DFT results

At the r²SCAN+rVV10 level, a (110) superlattice of perovskite BaTiO3 and BaZrO3 (2 and 2 cation planes in turn, stress-free, space group Pma2) (remark: not checked against measurements) shows a maximum oxygen offset with respect to its site in the ideal structure of 0.12 Å.
According to r²SCAN+rVV10, perovskite CaTiO3 with 2 Nd for Ca and 1 Ca vacancy in 8 formula units (lowest arrangement found, stress-free, space group Pmm2) (remark: not checked against measurements) has a maximum oxygen offset with respect to its site in the ideal structure of 0.45 Å.
According to r²SCAN+rVV10, a (110) superlattice composed of the perovskites SrTiO₃ and SrHfO₃ (layers alternately 2 and 2 cation planes thick, stress-free, Pc space group) (remark: not checked against measurements) has a maximum oxygen offset with respect to its site in the ideal structure of 0.41 Å.
At the r²SCAN+rVV10 level, perovskite BaZrO₃ with 1 In substituting for Zr and 1 H interstitial per 8 formula units (configuration: lowest-energy found, stress: none, space group: Pm) (remark: not checked against measurements) shows a maximum oxygen offset with respect to its site in the ideal structure of 0.38 Å, an average distance from H to its bonded neighbors of 0.973 Å, a min. H bond length of 0.973 Å and an effective number of nearest neighbors around H of 1.